We ran an independent-particle absorption spectrum (r2SCAN+rVV10, shifted to HSE06's gap) on hexagonal gallium(II) sulfide (gap: HSE06, wavelength: 589, thickness: 500) and found that its theoretical optical absorption edge minus bandgap is 0.51 eV, its index of refraction at 589 nm is 2.63 and its Δn at 589 nm is 0.021. Experiment gives it a refractive index of 2.715 (at 633 nm). When ilmenite-type manganese metagermanate (gap: HSE06, wavelength: 589, thickness: 500) is calculated with an independent-particle absorption spectrum (r2SCAN, shifted to HSE06's gap), the theoretical optical absorption edge minus bandgap is 0.57 eV, the index of refraction at 589 nm is 1.98 and the Δn at 589 nm is 0.021. Measurements on MnGeO3 (orthopyroxene (enstatite type), Pbca) find a refractive index of 1.826 (single crystal, at 589 nm, least principal value). When Cd2Ge2AsP3 (No. 5) (gap: HSE06, wavelength: 589, thickness: 500) is calculated with an independent-particle absorption spectrum (r2SCAN, shifted to HSE06's gap), the theoretical optical absorption edge minus bandgap is 0.22 eV, the index of refraction at 589 nm is 3.97 and the Δn at 589 nm is 0.070. When wurtz-stannite CdCu2SiSe4 (gap: HSE06, wavelength: 589, thickness: 500) is calculated with an independent-particle absorption spectrum (r2SCAN, shifted to HSE06's gap), the theoretical optical absorption edge minus bandgap is 0.15 eV, the index of refraction at 589 nm is 2.91 and the Δn at 589 nm is 0.133. We ran an independent-particle absorption spectrum (r2SCAN, shifted to HSE06's gap) on alpha-Zn2BaP2 (gap: HSE06, wavelength: 589, thickness: 500) and found that its theoretical optical absorption edge minus bandgap is 0.81 eV, its index of refraction at 589 nm is 3.85 and its Δn at 589 nm is 0.369. We ran an independent-particle absorption spectrum (r2SCAN+rVV10, shifted to HSE06's gap) on BiCrSb14Te24 (Cm) (gap: HSE06, wavelength: 589, thickness: 500) and found that its theoretical optical absorption edge minus bandgap is 0.27 eV, its index of refraction at 589 nm is 5.90 and its Δn at 589 nm is 1.721. When MgMnTe2 (P-4m2) (gap: HSE06, wavelength: 589, thickness: 500) is calculated with an independent-particle absorption spectrum (r2SCAN+rVV10, shifted to HSE06's gap), the theoretical optical absorption edge minus bandgap is 0.05 eV, the index of refraction at 589 nm is 2.54 and the Δn at 589 nm is 0.044. We ran an independent-particle absorption spectrum (r2SCAN, shifted to HSE06's gap) on BaTe3 (barium tritelluride) (No. 113) (gap: HSE06, wavelength: 589, thickness: 500) and found that its theoretical optical absorption edge minus bandgap is 0.21 eV, its index of refraction at 589 nm is 4.24 and its Δn at 589 nm is 0.428. We ran an independent-particle absorption spectrum (r2SCAN, shifted to G0W0's gap) on wolframite InTaO4 (P2/c) (gap: G0W0, wavelength: 589, thickness: 500) and found that its theoretical optical absorption edge minus bandgap is 0.24 eV, its index of refraction at 589 nm is 2.06 and its Δn at 589 nm is 0.065.